DFT results

| Crystal | Case | Theory | Remark | Most-stable-site segregation energy, bulk Al₃Sc same-site reference, negative when bound [eV] |
|---|---|---|---|---|
| P substituting for Sc at the Σ11 (113)[1-10] symmetric tilt grain boundary in L12 Al3Sc | segregant areal density 0.9 nm^-2 | r²SCAN | not checked against measurements | -1.54 |